Computed values

1. the gas-phase protolysis Pt(CH2CHCH2)2 + HI → Pt(CH2CHCH2)I + CH3CHCH2: ωB97X-D3(BJ) Pt-C distance (reacting bond in the first reactant) 2.11 Å, Pt-C Mayer bond order (reacting bond in the first reactant) 1.77, Hirshfeld charge on the Pt in the first reactant 0.27 e, H-I distance (reacting bond in the second reactant) 1.61 Å, H-I Mayer bond order (reacting bond in the second reactant) 0.99